Ar diffusion along the Σ11 (113)[1-10] symmetric tilt grain boundary in fcc Rh by RPBE (remark: the same calculation in r2SCAN missed its lab check) -> energy of the substitutional Ar above the most stable state of Ar there 0.33 eV, energy of the pair of substitutional Ar and a vacancy on Rh sites above the most stable state of Ar there 0.00 eV